Calculated properties

W adatom on porous free-standing graphene lacking one six-atom ring, the 6 dangling-bond edge atoms each capped by one F; HSE06+rVV10 on r2SCAN+rVV10 geometries (remark: not checked against measurements; a trap on the path costs more to leave; the highest hop lies on one face, not in the crossing; assumes that the spin changes freely); Eb for penetration through the sheet, from the landing site 1.82 eV
bare W(110), bis(ethylcyclopentadienyl)ruthenium adsorbed, 1.13 nm² cell; r2SCAN+rVV10 (remark: crowded by its periodic images; the adsorbed molecule has a nearly broken bond); E_ads of the molecule (negative = bound) -4.36 eV
rocksalt Al0.75Sc0.25N co-doped with 4.17% Zn on the cation sublattice and 4.17% O on the anion sublattice, zero pressure, one Al34Sc12Zn2N46O2 SQS; r²SCAN (remark: the same calculation in r2SCAN+rVV10 missed its lab check); energy relative to the wurtzite phase 223.0 meV per formula unit
TiSi2 (titanium silicide) in Fddd, No. 70, F hopping between interstitial positions, along the fastest axis [100], indexed with a shortest and c longest, F2 gas at 1 bar, dilute limit assumed, formation of compound phases excluded; r2SCAN + harmonic transition-state theory (remark: not checked against measurements); log10 permeability in atoms/(m·s) at 100 °C 15.4; log10 permeability in atoms/(m·s) at 400 °C 16.5; log10 permeability in atoms/(m·s) at 800 °C 17.1